Formula; Symmetry; Case; Functional; Remark; Ionisation energy [eV]
Al5P2Sb3; R3m; (11-20) surface, 8.3 Å film; SCAN; -; 5.31
(001)-oriented alpha-BaCu2Se2 surface; -; 16.0-Å-thick slab; HSE12s; -; 3.57
LuScO3 (lutetium scandate); Pnma, No. 62; (100) slab, 8.4-Å-thick slab; r²SCAN; -; 6.03
YNbO4 (yttrium niobate); P2/c, No. 13; (010) slab, 10.8-Å-thick slab; BEEF-vdW; -; 7.34
Fe2P2O7 (ferrous pyrophosphate); -; (010)-oriented slab, thickness ≈ 12 Å, Co substituted for the outermost Fe; HISS; doubtful: this k-mesh is coarse for a metal; 6.57
BaSrCrO4; P21/m; (010) surface, 14.4 Å film; r²SCAN; -; 3.55
(100)-oriented InGaAl3P5 surface; Imm2, No. 44; 3.9-Å-thick slab; r²SCAN; -; 5.83
PbCd2Se3; C2/c; (010) surface, 18.5 Å film; HSE12; -; 5.03